{"formula": "one C atom on a free-standing hexagonal BN monolayer with two adjacent atoms missing", "xc": "r2SCAN+rVV10", "remark": "r2SCAN+rVV10 missed the one such barrier measured; the top is a crossing of two spin states, not a saddle", "transition-state energy for passing through, relative to an adatom on the pristine sheet [eV]": -7.61}